DFT results

Task: estimate the B3LYP-D4/C-PCM result for the first transition state in the aqueous cleavage of the Si-Si bond of Si(OH)3-SiH3 (a cluster model of silicon) by F⁻ (no further explicit waters, etchant at 1 mol/L, associative path; at this point: Si-F forms).
Answer: Si-Si distance (bond to the leaving group) 2.334 Å, magnitude of the imaginary frequency 84 cm-1, Si-F distance (forming bond) 2.485 Å and angle between the forming bond and the bond to the leaving group 75 degrees

Q: What does B3LYP-D4/C-PCM give for the first transition state in the aqueous cleavage of the Si-Si bond of Si(OH)3-SiH3 (a cluster model of silicon) by HF (6 further explicit waters, etchant at 1 mol/L, associative path; at this point: Si-F forms)?
A: The Si-Si distance (bond to the leaving group) is 2.333 Å, the magnitude of the imaginary frequency is 110 cm-1, the Si-F distance (forming bond) is 2.151 Å and the angle between the forming bond and the bond to the leaving group is 78 degrees.

Q: What does B3LYP-D4/C-PCM give for the third transition state in the aqueous cleavage of the Si-Si bond of SiH2(OH)-SiH2PH2 (a cluster model of phosphorus-doped silicon) by F⁻ (3 further explicit waters, etchant at 1 mol/L, associative path; at this point: H transfer)?
A: The Si-Si distance (bond to the leaving group) is 4.085 Å and the magnitude of the imaginary frequency is 786 cm-1.

Q: What does B3LYP-D4/C-PCM give for the third intermediate in the aqueous cleavage of the Si-Si bond of Si(OH)3-SiH3 (a cluster model of silicon) by HF2⁻ with NH4⁺ (3 further explicit waters, etchant at 1 mol/L, its parts already together, associative path; at this point: with the bond broken and a new group on the center)?
A: The Si-Si distance (bond to the leaving group) is 5.090 Å.

Q: What does B3LYP-D4/C-PCM give for the first intermediate in the aqueous cleavage of the Si-Si bond of Si(SiH3)2F-SiH3 (a cluster model of silicon) by F⁻ (3 further explicit waters, etchant at 1 mol/L, associative path; at this point: adduct)?
A: The Si-Si distance (bond to the leaving group) is 2.348 Å.

Q: What does B3LYP-D4/C-PCM give for the first transition state in the aqueous cleavage of the Si-Si bond of SiH2(OH)-SiH2SiH3 (a cluster model of silicon) by F⁻ (3 further explicit waters, etchant at 1 mol/L, associative path; at this point: Si-F forms)?
A: The Si-Si distance (bond to the leaving group) is 2.344 Å, the magnitude of the imaginary frequency is 66 cm-1, the Si-F distance (forming bond) is 2.381 Å and the angle between the forming bond and the bond to the leaving group is 80 degrees.

Q: What does B3LYP-D4/C-PCM give for the first transition state in the aqueous oxidation of the Si-Si bond of Si(SiH3)2(OH)-SiH3 (a cluster model of silicon) by H2O2 (1 further explicit water, etchant at 1 mol/L, multistep oxidation; at this point: Si-O forms and 2 H transfers)?
A: The Si-Si distance (bond to the leaving group) is 2.365 Å, the magnitude of the imaginary frequency is 240 cm-1, the Si-O distance (forming bond) is 1.880 Å and the angle between the forming bond and the bond to the leaving group is 86 degrees.

Q: What does B3LYP-D4/C-PCM give for the second transition state in the aqueous cleavage of the Si-Si bond of SiH(OH)-SiH2 in the ring SiH(OH)(SiH2)4 (a cluster model of amorphous silicon) by F⁻ (3 further explicit waters, etchant at 1 mol/L, associative path; at this point: Si-Si breaks)?
A: The Si-Si distance (bond to the leaving group) is 3.150 Å and the magnitude of the imaginary frequency is 97 cm-1.

Q: What does B3LYP-D4/C-PCM give for the second intermediate in the aqueous cleavage of the Si-Si bond of Si(SiH3)2(OH)-SiH3 (a cluster model of silicon) by HF2⁻ (1 further explicit water, etchant at 1 mol/L, associative path; at this point: with the bond broken and a new group on the center)?
A: The Si-Si distance (bond to the leaving group) is 4.048 Å, the Si-F distance (new bond) is 1.648 Å and the angle between the new bond and the bond to the leaving group is 104 degrees.

Task: estimate the ωB97X-D3(BJ) result for the gas-phase silylation SiHCl3 + SiHCl3 → SiHCl2SiCl3 + HCl.
Answer: Si-Si distance (new bond in the first product) 2.31 Å, Si-Si Mayer bond order (new bond in the first product) 0.90, Hirshfeld charge on the Si at the reaction site in the first product 0.25 e, H-Cl distance (new bond in the second product) 1.28 Å and H-Cl Mayer bond order (new bond in the second product) 0.99

Q: What does B3LYP-D4/C-PCM give for the first transition state in the aqueous cleavage of the Si-Si bond of Si(OH)3-SiH2OH (a cluster model of silicon) by HF (3 further explicit waters, etchant at 1 mol/L, associative path; at this point: Si-F forms and H transfer)?
A: The Si-Si distance (bond to the leaving group) is 2.338 Å, the magnitude of the imaginary frequency is 141 cm-1, the Si-F distance (forming bond) is 2.195 Å and the angle between the forming bond and the bond to the leaving group is 78 degrees.

Task: estimate the B3LYP-D4/C-PCM result for the second transition state in the aqueous cleavage of the Si-Si bond of Si(BH3⁻)(SiH3)(OH)-SiH3 (a cluster model of silicon with boron) by OH⁻ (3 further explicit waters, etchant at 1 mol/L, associative path; at this point: Si-Si breaks) (remark: continuum solvation is poor at so high a charge).
Answer: Si-Si distance (bond to the leaving group) 3.043 Å and magnitude of the imaginary frequency 69 cm-1

Q: What does B3LYP-D4/C-PCM give for the first transition state in the aqueous cleavage of the Si-Si bond of Si(SiH3)F2-SiH3 (a cluster model of silicon) by two HF (3 further explicit waters, etchant at 1 mol/L, its parts already together, associative path; at this point: Si-F forms)?
A: The Si-Si distance (bond to the leaving group) is 2.347 Å, the magnitude of the imaginary frequency is 49 cm-1, the Si-F distance (forming bond) is 2.276 Å and the angle between the forming bond and the bond to the leaving group is 79 degrees.

Q: What does B3LYP-D4/C-PCM give for the intermediate in the aqueous oxidation of the Si-Si bond of SiH2(OH)-SiH2CH3 (a cluster model of carbon-doped silicon) by H2O2 (3 further explicit waters, etchant at 1 mol/L, multistep oxidation; at this point: adduct)?
A: The Si-Si distance (bond to the leaving group) is 2.368 Å.

Task: estimate the B3LYP-D4/C-PCM result for the first transition state in the aqueous cleavage of the Si-Si bond of Si(OH)3-SiH3 (a cluster model of silicon) by two HF (3 further explicit waters, etchant at 1 mol/L, its parts already together, associative path; at this point: Si-F forms).
Answer: Si-Si distance (bond to the leaving group) 2.333 Å, magnitude of the imaginary frequency 129 cm-1, Si-F distance (forming bond) 2.204 Å and angle between the forming bond and the bond to the leaving group 78 degrees

Q: What does B3LYP-D4/C-PCM give for the second transition state in the aqueous oxidation of the Si-Si bond of SiH2-Si on an edge of a ten-atom cage cut from silicon and capped with H, as on a (100) face (a cluster model of silicon) by H2O2 (3 further explicit waters, etchant at 1 mol/L, multistep oxidation; at this point: Si-O forms, Si-Si breaks and O-O breaks)?
A: The Si-Si distance (bond to the leaving group) is 2.403 Å, the magnitude of the imaginary frequency is 262 cm-1, the Si-O distance (forming bond) is 2.663 Å and the angle between the forming bond and the bond to the leaving group is 43 degrees.